r2SCAN meta-GGA run on LaAg3Al2 in P6/mmm finished: imaginary part of the dielectric constant due to interband transitions at 0.5 eV = 96, imaginary part of the dielectric constant due to interband transitions at 0.75 eV = 34, imaginary part of the dielectric constant due to interband transitions at 1 eV = 26, imaginary part of the dielectric constant due to interband transitions at 1.25 eV = 18, imaginary part of the dielectric constant due to interband transitions at 1.5 eV = 18, imaginary part of the dielectric constant due to interband transitions at 2 eV = 17